We ran SevenNet-0 (machine-learned potential) on the (110) surface of IrNiSi2 (space group Pmm2) (4.5 Å film) and found that its surface energy γ is 0.79 J m⁻².
We ran DFT (r2SCAN) on a (010)-oriented BaAg2SnS4 surface (space group I222) (7.1 Å film) and found that its VBM depth below vacuum is 5.93 eV.